Computed values

crystal, space group, functional, remark, assured hole Fermi surface complexity factor (HSE06), assured DOS mass md* for holes from HSE06 [m_e], electron complexity factor (HSE06), smallest principal electron effective mass (HSE06) [m_e], largest principal electron effective mass (HSE06) [m_e], min[E_CB2(k) − E_CB1(k)] for k near the CBM (HSE06) [eV]
GaPrBa2Se5, Cmc21, HSE06, without spin-orbit coupling, 1.7, 0.97, 1.2, 0.15, 0.78, 0.44